First-principles data

## α-quartz GeO2, F–F defect pair (FO–FO), charge -1, spin 1/2, about C1 symmetry, nucleus: Ge with 3 O at 1.81 to 1.82 Å and 1 Ge at 2.67 Å, 2.67 Å from the atom with the most spin
DD-PBE0 on HSE06 geometries results
remark: this charge is never the stable one
e²qQ/h of ⁷³Ge: 49.7 MHz
integrated spin magnetization in the atom's Voronoi volume: 0.294 electrons

## monoclinic Ga2O3, Be–Ge defect pair (BeGa–GeGa), charge +1, spin 1/2, on the Ga site with 4 O at a mean 1.84 Å and the Ga site with 4 O at a mean 1.84 Å, about C1 symmetry, nucleus: Ge with 4 O at 1.76 to 1.78 Å, part of the defect, 3.35 Å from the atom with the most spin
HSE results
e²qQ/h of ⁷³Ge: -27.7 MHz
asymmetry parameter η: 0.25
integrated spin magnetization in the atom's Voronoi volume: 0.000 electrons

## monoclinic ZrO2, C–Ge defect pair (CO–GeZr), charge -1, spin 1/2, on the O site with 4 Zr at a mean 2.21 Å, about C1 symmetry, nucleus: Ge with 3 O at 1.81 to 1.87 Å and 1 C at 1.91 Å, part of the defect, 1.91 Å from the atom with the most spin
HSE results
remark: this charge is never the stable one
e²qQ/h of ⁷³Ge: 79.8 MHz
asymmetry parameter η: 0.33
integrated spin magnetization in the atom's Voronoi volume: -0.003 electrons
s contribution to the site's PAW-sphere spin magnetisation: -0.009 electrons
integrated p spin density inside the atomic PAW sphere: -0.005 electrons
N_d↑ − N_d↓ in the atom's PAW sphere: 0.006 electrons

## α-Al2O3 (space group R-3c), Cl–Ge defect pair (ClO–GeAl), charge +1, spin 1/2, about C1 symmetry, nucleus: Ge with 5 O at 1.83 to 2.21 Å and 1 Cl at 2.38 Å, part of the defect and with the most spin
DD-PBE0 on HSE06 geometries results
remark: this charge is never the stable one
e²qQ/h of ⁷³Ge: 37.6 MHz
integrated spin magnetization in the atom's Voronoi volume: 0.391 electrons